## monoclinic palladium diphosphide (#15)
DFT-r2SCAN results
largest phonon frequency in the Brillouin zone: 490 cm⁻¹
mean phonon frequency: 281 cm⁻¹
Debye temperature θD from the average phonon frequency: 540 K
largest phonon band gap: 39 cm⁻¹
vibrational energy at 0 K: 52.3 meV atom⁻¹
constant-volume specific heat capacity at 298 K: 0.374 J/(g K)

## monoclinic MgGa2TeO6 (#15)
DFT-r2SCAN results
largest phonon frequency in the Brillouin zone: 792 cm⁻¹
highest long-wavelength LO phonon frequency ωLO: 791 cm⁻¹
mean phonon frequency: 370 cm⁻¹
Debye temperature θD from the average phonon frequency: 709 K
largest phonon band gap: 19 cm⁻¹
vibrational energy at 0 K: 68.8 meV atom⁻¹